{"compound": "Ni2RuIr", "space_group": "I-4m2", "method": "DFT-r2SCAN", "unscreened Drude plasma frequency ħω_p [eV]": 5.87, "lowest principal unscreened plasma frequency [eV]": 3.45, "Q_LSP (−ε′/ε″) at 633 nm": 0.49, "solar absorptance of an opaque sample [%]": 25, "fraction of daylight transmitted by a 10-nm-thick film [%]": 7, "hyperbolic spectral bandwidth Δ(ħω) [eV]": 0.00}
{"compound": "CaPd2Al10", "space_group": "Cmcm", "method": "DFT-r2SCAN", "unscreened Drude plasma frequency ħω_p [eV]": 3.84, "lowest principal unscreened plasma frequency [eV]": 2.71, "energy of the lowest plasmon mode [eV]": 15.86, "Q_LSP (−ε′/ε″) at 633 nm": 0.48, "solar absorptance of an opaque sample [%]": 29, "fraction of daylight transmitted by a 10-nm-thick film [%]": 13}